| Crystal | Symmetry | Method | Result |
|---|---|---|---|
| BaPd2Au10 | Fmmm | r2SCAN | mean Bader charge (Ba) 1.41 e; mean Bader charge (Pd) -0.01 e; mean Bader charge (Au) -0.14 e |
| ordered Hg$_{0.8}$Cd$_{0.2}$Se | P3m1 | r²SCAN+rVV10 | mean Bader charge (Hg) 0.44 e; mean Bader charge (Cd) 0.81 e; mean Bader charge (Se) -0.51 e |